compound; method; remark; ΔE_f [eV per atom]
amorphous Ge–Si–Sb–Se (30 at.% Ge, 10 at.% Si, 9 at.% Sb and 51 at.% Se); r²SCAN+D3; a learned potential made the glass; -0.165